DFT results

amorphous InGaZnO₄, In atom (bonded to 5 O; 3.91 Å from the defect) at interstitial H (charge -1; as H on metal; nearest metals Zn at 1.8 Å, In at 2.0 Å, Ga at 2.8 Å, Ga at 3.1 Å and In at 3.2 Å); DFT (r2SCAN) (remark: such values missed their lab check, which had only other elements; a learned potential made the glass; usually not the lowest form at this charge); quadrupole coupling C_Q of ¹¹⁵In -179 MHz; field-gradient asymmetry η 0.73
amorphous TiO₂ film surface with an areal OH density of 4.1/nm², tetraisopropoxohafnium adsorbed, simulation cell cross-section 1.46 nm²; HSE06-D3(BJ)//r2SCAN+rVV10 (remark: not checked against measurements; one patch of a glass that a learned potential made); molecular adsorption energy (negative if bound) -2.99 eV
wurtzite AlN [P6₃mc, #186], V(N)–Hᵢ, charge -1, spin 1/2, about C1 symmetry, nucleus: N with 4 Al at 1.85 to 1.94 Å, 4.85 Å from the atom with the most spin; hybrid DFT (HSE06); net p spin on the atom (in its PAW sphere) 0.018 electrons
hydroxyl-terminated monoclinic-phase HfO₂(1̄11) carrying 2.3 singly coordinated and 2.3 bridging OH groups per nm², after 3.1 OH groups per nm² were each replaced by one Cl, reaction OH(surface) + 1/2 Cl2(g) → Cl(surface) + 1/2 O2(g) + 1/2 H2(g), 1.31 nm^2 surface supercell; RPBE//r2SCAN+rVV10 (remark: not checked against measurements); mean reaction energy (from zero up to this coverage) 1.19 eV
e + MoCl(OH) → OH + MoCl+ + 2e (dissociative ionization, gas phase); PBE0-D3(BJ)//ωB97X-D3(BJ) (remark: not checked against measurements); thermochemical threshold energy at 0 K 12.07 eV
the reaction HCHO* → HCO* + H* on Mo(321); harmonic transition-state theory on r2SCAN+rVV10//rev-vdW-DF2 (remark: the same calculation in rev-vdW-DF2 missed its lab check on barriers); log10 of the forward rate constant in s⁻¹ (200 °C) 8.7; log10 of the forward rate constant in s⁻¹ (300 °C) 9.5; log10 of the forward rate constant in s⁻¹ (400 °C) 10.1; log10 of the backward rate constant in s⁻¹ (300 °C, per site at unit coverages) 4.4; log10 of the reaction probability per collision from the gas (300 °C) 0.0
Al₂O₃ on the As-terminated In₀.₅Ga₀.₅As(001) surface, As atom (bonded to 1 Al at 2.43 Å, 1 Ga at 2.44 Å and 1 In at 2.61 Å; 4.5 Å from the defect's centre; 1.0 Å into the In0.5Ga0.5As from the interface) at an As dangling bond (backed by one Al, one Ga and one In) (charge -1; 0.8 Å into the In0.5Ga0.5As from the interface) in a stack; r2SCAN ΔSCF on HSE06 geometries (remark: atoms' shifts narrowly missed their lab check; one small model of the interface; the alloy is an ordered stand-in); core-level As 3d binding-energy shift (relative to the mean line inside the In0.5Ga0.5As without the defect) -0.88 eV
Ba₃Al₂Ge₂ [Immm, #71], r2SCAN-optimized geometry with lattice parameters a < b < c; PBEsol + Boltzmann transport with a constant mean free path (remark: the same calculation in r2SCAN missed its lab check; so anisotropic that a polycrystal's value can lie far from the mean); apparent carrier density from the size of the mean Hall coefficient at 295 K 0.588 ×10²² cm⁻³; Hall mobility at 295 K per nm of mean free path 2.53 cm²/(V s)
clean α-Al₂O₃(0001) surface, reaction AlCl3(NH3)* + 3 H* (on O) → Al vacancy holding 3 H + AlCl3(NH3)(g) at a top Al atom (originally bonded to 3 O), 1.37 nm^2 surface supercell; r2SCAN+rVV10 (remark: not checked against measurements; a state may be metastable); desorption energy of the etch product 2.89 eV
aqueous Si–Si hydrolysis of the silicon model cluster Si(OH)₃–SiH₃, neat H₂O, 6 added explicit H₂O, associative route other than the lowest-lying one located; r2SCAN-D4/SMD//B3LYP-D4 (remark: this method missed its lab check); Gibbs energy barrier at 25 °C (largest rise from the reactants or any minimum reached first) 81.4 kJ/mol
low-k organosilicate glass (SiCOH) with a 1:1 CH3:Si ratio (Si₂₂C₂₂O₃₃H₆₆ supercell), reaction Si-O + NH3 → Si-NH2 + H-O of one molecule with one Si-O bond, initial state with the molecule adjacent, one site selected for a low TS, site geometry: d(Si–O) = 1.63 Å, ∠Si–O–Si = 140°, neighbors: 3 O + 1 C (attacked Si), 2 Si (leaving O); r2SCAN+rVV10 (remark: the glass is a bond-switching model; other bonds change too); Bader charge of the attacked Si 3.16 e; Bader charge of the leaving O -1.64 e; Bader charge of the molecule's N -1.28 e; Bader charge of the transferred H 0.43 e
bare (010) surface of NiSi (space group Pnma, b < a and b < c), B atom (in B2H5; bonded to 4 H and B) of reacted B2H6 (split into B2H5 (on Ni and Si) and H (on Si)), θ = 0.89 nm⁻²; r2SCAN ΔSCF on r2SCAN+rVV10 geometries (remark: its lab check passed, but had no case like this; the thin slab distorts; the surface is metastable, as it has a lower form; other products may be lower); core-level B 1s binding energy (from the Fermi level, calibrated to one measured line) 189.24 eV
2×1-reconstructed Si(100) with both atoms of each dimer terminated by one H apiece, reaction Si-H* + MoCl5 → Si-Cl* + MoHCl4, simulation cell cross-section 1.18 nm²; r2SCAN+rVV10 (remark: not checked against measurements); reaction energy (from the separated reactants to the adsorbed products) -0.61 eV; reaction energy (from the separated reactants to the separated products) -0.17 eV; desorption energy of the gaseous product 0.44 eV
Pca2_1 ZrO₂ (101) slab in vacuum (8 cation layers), polar c axis, 2 O replaced with F (2 F per O) on each face of a 37 Å² surface cell; r2SCAN+rVV10 (remark: not checked against measurements; it may have no barrier to the lower form; only metastable); mean bond length of F bound to 1 cation (at the polarization's positive face) 1.89 Å; mean Bader charge of F bound to 1 cation (at the polarization's positive face) -0.68 e; mean bond length of F bound to 2 cations (at the polarization's positive face) 2.18 Å; mean Bader charge of F bound to 2 cations (at the polarization's positive face) -0.77 e; mean bond length of O bound to 3 cations (at the polarization's positive face) 2.10 Å; mean Bader charge of O bound to 3 cations (at the polarization's positive face) -1.29 e
amorphous In-Ga-Zn oxide (In:Ga:Zn = 1:3:2), Ga atom (with a share of the trapped electrons; neighbours O at 1.87, 1.88 and 1.90 Å; nearest metal Ga at 2.57 Å; 1.66 Å from the defect) at an O vacancy (charge 0; the missing O was bonded to 3 Ga; nearest metals Ga at 1.4 Å, Ga at 1.7 Å, Ga at 1.9 Å, Zn at 3.5 Å and Zn at 3.5 Å); HSE06 on r2SCAN geometries (remark: such values missed their lab check; a learned potential made the glass); quadrupole coupling C_Q of ⁷¹Ga -13.9 MHz; field-gradient asymmetry η 0.69
SiOCH model surface of methylated a-SiO₂ (2.8 Si-CH₃/nm², 1.4 OH/nm²), reaction C4H10O3P* + H* → BuPO3H2 at a full inhibitor layer of butylphosphonic acid (bound by BuPO3H2 + OH* → PC4H10O3* + H2O; 0.7 per nm²), simulation cell cross-section 1.45 nm²; ωB97M-V//r2SCAN+rVV10 (remark: r2SCAN+rVV10 missed its lab check on layers' densities and losses; a lower path may exist; one patch of a glass that a learned potential made; the products lie above the transition state; the saddle may be that of another motion; the slab may have a lower form); activation barrier 1.33 eV